Calculated properties

GGA-PBEsol gives polar orthorhombic (Pca21) HfO2 with Ba on 3.12% of the cation sites and compensating vacancies on 1.56% of the O sites ((111) film at -3% biaxial strain, one quasi-random Hf31BaO63 cell, uniform polarization reversal with oxygen crossing the cation planes, through Pbcm) (remark: the same calculation in r2SCAN+rVV10 missed its lab check; real films switch at far lower fields) an intrinsic Ec from the steepest slope of the path (forward) of 17.4 MV/cm and an intrinsic coercive field for backward switching, from the steepest slope of the energy path of 20.9 MV/cm.
rev-vdW-DF2 predicts that Ag_4 cluster supported on a MoS₂ monolayer (not reacted with the substrate) (remark: the same calculation in r2SCAN+rVV10 missed its lab check) has an energy of the heaped or upright form less the flat-lying form of -0.13 eV.
transition-state theory on RPBE//r2SCAN+rVV10 predicts that the reaction B (adatom) + Si (top layer) → B (top layer) + Si (adatom) (an adatom's exchange into the top layer) on clean Si₀.₅Ge₀.₅(001)-(2×1) strained to Si (−2.0%) (in-plane supercell area 2.36 nm²) (remark: not checked against measurements; one random arrangement of the alloy) has a common logarithm of the reaction rate constant over the barrier (s⁻¹) at T = 400 °C of 8.3, a common logarithm of the reaction rate constant over the barrier (s⁻¹) at T = 600 °C of 9.5, a common logarithm of the reaction rate constant over the barrier (s⁻¹) at T = 800 °C of 10.2 and a common logarithm of the reaction rate constant over the barrier (s⁻¹) at T = 1000 °C of 10.7.
r2SCAN + Landauer transport gives nitrogen as an impurity at the asymmetrical 70° (10 -6 -4 1)//(8 -6 -2 -9) boundary in h.c.p. ruthenium (most stable arrangement found, 7.94 solute atoms per nm²) (remark: this method missed its lab check on pure metals' clean boundaries; the solute changed the boundary's structure; a lower structure may exist) a ΔRA relative to the clean boundary of 0.104 fΩ m², an area-normalized resistance of 0.864 fΩ m², a 1 − T̄ for electrons incident from the (10 -6 -4 1) grain (T̄ = mean transmission probability) of 55.0 %, a 1 − T̄ for electrons incident from the (8 -6 -2 -9) grain (T̄ = mean transmission probability) of 60.4 % and a Landauer conductance divided by cross-sectional area of 0.6678 ×10¹⁵ S/m².